Simulation summary

Rh-Co compound RhCo3 [Pm-3m, #221] by PET-OMat-S (machine-learned potential) → modulus of rigidity (Hill average) 86.55 GPa, E_Hill 208.9 GPa, C11 181.8 GPa, C12 87.38 GPa, C44 129.8 GPa, Poisson's ratio (Hill) 0.207
Rh-Co-Pt compound Rh2Co4Pt [R3m, #160] by PET-OMat-S (machine-learned potential) → modulus of rigidity (Hill average) 102.3 GPa, E_Hill 263.3 GPa, C11 380.8 GPa, C12 136.8 GPa, C13 111.1 GPa, C33 372.5 GPa
HfZrCl4Br4 [P2] by PET-MAD-S 1.6+D3(BJ) (machine-learned potential) → modulus of rigidity (Hill average) 6.73 GPa, E_Hill 17.24 GPa, maximum zone-centre phonon frequency ω_max of the modelled cell 299.5 cm-1, alloy formation enthalpy from the P2/c parent compounds HfCl2Br2 and ZrCl2Br2 -0.729 meV per atom, Poisson's ratio (Hill) 0.280
lanthanum palladium nickel antimonide La2PdNiSb2 [P-6m2, #187] by PET-OMat-S (machine-learned potential) → modulus of rigidity (Hill average) 29.07 GPa, E_Hill 77.51 GPa, C11 136.8 GPa, C12 85.39 GPa, C13 54.28 GPa, C33 81.08 GPa
Pb3SSe2 [C2/m] by r²SCAN → modulus of rigidity (Hill average) 30.21 GPa, E_Hill 76.28 GPa, Poisson's ratio (Hill) 0.262, polycrystalline longitudinal sound velocity 3.450 km s⁻¹, shear sound speed (polycrystalline) 1.958 km s⁻¹, Debye characteristic temperature from elastic data 212.2 K
Sc4Ir2Pt [R-3m] by PET-MAD-S 1.6 (machine-learned potential) → modulus of rigidity (Hill average) 48.68 GPa, E_Hill 128.9 GPa, C11 185.2 GPa, C12 92.59 GPa, C13 93.44 GPa, C33 169.2 GPa
cesium manganese iodide Cs2MnI6 [Fm-3m, #225] by GGA-PBEsol → modulus of rigidity (Hill average) 3.79 GPa, E_Hill 10.29 GPa, C11 13.49 GPa, C12 11.33 GPa, C44 8.16 GPa, maximum atom-resolved spin moment 3.236 μ_B
Mg2SeCl2 [P-3m1] by rev-vdW-DF2 → modulus of rigidity (Hill average) 16.94 GPa, E_Hill 42.74 GPa, Poisson's ratio (Hill) 0.262, polycrystalline longitudinal sound velocity 4.164 km s⁻¹, shear sound speed (polycrystalline) 2.365 km s⁻¹, Debye characteristic temperature from elastic data 280.4 K
La4PtNiPd2 [Pmm2] by PET-OMat-S (machine-learned potential) → modulus of rigidity (Hill average) 14.01 GPa, E_Hill 39.22 GPa, maximum zone-centre phonon frequency ω_max of the modelled cell 122.3 cm-1, alloy formation enthalpy from the Pmm2 parent compounds La4PtPd3 and La4PtNi3 5.519 meV per atom, Poisson's ratio (Hill) 0.400, polycrystalline longitudinal sound velocity 3.147 km s⁻¹
calcium gold antimonide Ca2Au6Sb [P-3m1, #164] by SevenNet-l3i5 (machine-learned potential) → modulus of rigidity (Hill average) 10.66 GPa, E_Hill 30.48 GPa, C11 82.45 GPa, C12 61.73 GPa, C13 67.77 GPa, C33 101.0 GPa
ordered In0.2Al0.8Sb [I-4m2, #119] by PET-MAD-S 1.6 (machine-learned potential) → modulus of rigidity (Hill average) 24.79 GPa, E_Hill 63.66 GPa, C11 87.72 GPa, C12 21.72 GPa, C13 38.04 GPa, C33 70.83 GPa
LiAgAlGaS4 [I-4, #82] by PET-OMAD-S+D3(BJ) (machine-learned potential) → modulus of rigidity (Hill average) 20.31 GPa, E_Hill 54.87 GPa, C11 79.92 GPa, C12 51.31 GPa, C13 53.55 GPa, C33 75.52 GPa
Ru-Pt-Ni-Al compound Ru2PtNiAl4 [P4/mmm, #123] by PET-OMat-S (machine-learned potential) → modulus of rigidity (Hill average) 94.10 GPa, E_Hill 240.6 GPa, C11 274.8 GPa, C12 144.7 GPa, C13 116.7 GPa, C33 323.5 GPa
Ti-Pt-Cu-Ag compound Ti2Pt6CuAg3 [Cm, #8] by EAM (force field) (remark: doubtful: it relaxed to a cell whose proportions differ from the given one's by over 8%) → modulus of rigidity (Hill average) 54.13 GPa, E_Hill 148.8 GPa, maximum zone-centre phonon frequency ω_max of the modelled cell 261.7 cm-1, alloy formation enthalpy from the Cmmm parent compounds TiPt3Ag2 and TiPt3Cu2 11.77 meV per atom, Poisson's ratio (Hill) 0.375, polycrystalline longitudinal sound velocity 4.238 km s⁻¹
MgBePb2P4 [I-4] by HSE → modulus of rigidity (Hill average) 35.57 GPa, E_Hill 90.04 GPa, C11 91.76 GPa, C12 48.99 GPa, C13 47.69 GPa, C33 105.0 GPa
Mg2Zn3S4Se [Imm2] by GGA-PBEsol → modulus of rigidity (Hill average) 24.63 GPa, E_Hill 65.80 GPa, Poisson's ratio (Hill) 0.336, polycrystalline longitudinal sound velocity 5.294 km s⁻¹, shear sound speed (polycrystalline) 2.633 km s⁻¹
NdAlGe2 [P-3m1] by MACE-MPA-0 (machine-learned potential) → modulus of rigidity (Hill average) 21.39 GPa, E_Hill 58.20 GPa, C11 94.25 GPa, C12 65.19 GPa, C13 49.75 GPa, C33 106.5 GPa
In3AlSbP2As [Ima2, #46] by PET-OMAD-S+D3(BJ) (machine-learned potential) → modulus of rigidity (Hill average) 25.71 GPa, E_Hill 67.84 GPa, maximum zone-centre phonon frequency ω_max of the modelled cell 373.6 cm-1, alloy formation enthalpy from the Amm2 parent compounds In3AlP3As and In3AlSb3As 27.64 meV per atom, Poisson's ratio (Hill) 0.319, estimated Vickers hardness (empirical correlation) 3.882 GPa
CaZnSiGeN4 [I-4, #82] by N12 → modulus of rigidity (Hill average) 67.33 GPa, E_Hill 176.7 GPa, C11 281.8 GPa, C12 97.66 GPa, C13 139.8 GPa, C33 152.4 GPa
Hf4Co2SnSb [P-1] by PET-OMat-S (machine-learned potential) → modulus of rigidity (Hill average) 45.97 GPa, E_Hill 121.6 GPa, maximum zone-centre phonon frequency ω_max of the modelled cell 240.5 cm-1, alloy formation enthalpy from the P21/m parent compounds Hf2CoSn and Hf2CoSb 2.815 meV per atom, Poisson's ratio (Hill) 0.322, polycrystalline longitudinal sound velocity 3.927 km s⁻¹
sodium gold carbide NaAuC2 [P-6m2, #187] by GGA-PBEsol → modulus of rigidity (Hill average) 18.29 GPa, E_Hill 47.73 GPa, C11 21.48 GPa, C12 17.91 GPa, C13 1.72 GPa, C33 477.7 GPa
tungsten gallium selenide WGaSe4 [C2/m, #12] by GGA-PBEsol → modulus of rigidity (Hill average) 28.02 GPa, E_Hill 73.64 GPa, maximum zone-centre phonon frequency ω_max of the modelled cell 281.2 cm-1, Poisson's ratio (Hill) 0.314, polycrystalline longitudinal sound velocity 3.718 km s⁻¹, shear sound speed (polycrystalline) 1.936 km s⁻¹
WPd4Au [Pmmm] by EAM (force field) → modulus of rigidity (Hill average) 32.07 GPa, E_Hill 90.82 GPa, Poisson's ratio (Hill) 0.416, polycrystalline longitudinal sound velocity 3.969 km s⁻¹, shear sound speed (polycrystalline) 1.505 km s⁻¹, Debye characteristic temperature from elastic data 202.7 K
tetragonal SnTiO3 by rVV10 → modulus of rigidity (Hill average) 38.37 GPa, E_Hill 97.84 GPa, C11 178.7 GPa, C12 86.21 GPa
Ru2SbAsS2 [P21] by PET-OMAD-S (machine-learned potential) → modulus of rigidity (Hill average) 93.50 GPa, E_Hill 230.4 GPa, maximum zone-centre phonon frequency ω_max of the modelled cell 442.1 cm-1, alloy formation enthalpy from the P21 parent compounds RuAsS and RuSbS 4.396 meV per atom, Poisson's ratio (Hill) 0.232, polycrystalline longitudinal sound velocity 5.978 km s⁻¹
Ni-Cu-Al compound Ni2Cu3Al3 [P-62m, #189] by MACE-MPA-0 (machine-learned potential) → modulus of rigidity (Hill average) 55.21 GPa, E_Hill 144.5 GPa, C11 192.8 GPa, C12 100.0 GPa, C13 85.50 GPa, C33 203.2 GPa
potassium vanadium bromide K2VBr6 [Fm-3m, #225] by PET-OMat-S (machine-learned potential) → modulus of rigidity (Hill average) 3.93 GPa, E_Hill 10.60 GPa, C11 14.04 GPa, C12 10.74 GPa, C44 6.92 GPa, Poisson's ratio (Hill) 0.351
Ti3MoCu2 [P4/mmm] by EAM (force field) (remark: doubtful: it relaxed to a cell whose proportions differ from the given one's by over 8%) → modulus of rigidity (Hill average) 52.73 GPa, E_Hill 139.0 GPa, C11 168.7 GPa, C12 108.0 GPa, C13 109.7 GPa, C33 153.6 GPa
barium scandium lead oxide Ba6ScPbO2 [Fm-3m, #225] by vdW-DF → modulus of rigidity (Hill average) 14.49 GPa, E_Hill 37.81 GPa, maximum zone-centre phonon frequency ω_max of the modelled cell 236.3 cm-1, alloy formation enthalpy from the Pm-3m parent compounds Ba3ScO and Ba3PbO 39.56 meV per atom, Poisson's ratio (Hill) 0.304, polycrystalline longitudinal sound velocity 3.149 km s⁻¹
cobalt palladium arsenide CoPdAs6 [C2/m, #12] by MACE-MPA-0 (machine-learned potential) → modulus of rigidity (Hill average) 57.36 GPa, E_Hill 145.8 GPa, Poisson's ratio (Hill) 0.271, polycrystalline longitudinal sound velocity 5.240 km s⁻¹, shear sound speed (polycrystalline) 2.938 km s⁻¹, Debye characteristic temperature from elastic data 363.5 K
ordered Bi2Te0.5Se2.5 [Cm, #8] by rVV10 → modulus of rigidity (Hill average) 16.71 GPa, E_Hill 43.21 GPa, maximum zone-centre phonon frequency ω_max of the modelled cell 164.0 cm-1, alloy formation enthalpy from the R3m parent compounds Bi2Te3 and Bi2Se3 -0.168 meV per atom, Poisson's ratio (Hill) 0.293
Cr-Rh compound Cr3Rh7 [C2/m, #12] by MACE-MPA-0 (machine-learned potential) (remark: not the ground state) → modulus of rigidity (Hill average) 141.1 GPa, E_Hill 351.6 GPa, Poisson's ratio (Hill) 0.246, polycrystalline longitudinal sound velocity 6.297 km s⁻¹, shear sound speed (polycrystalline) 3.654 km s⁻¹, Debye characteristic temperature from elastic data 503.6 K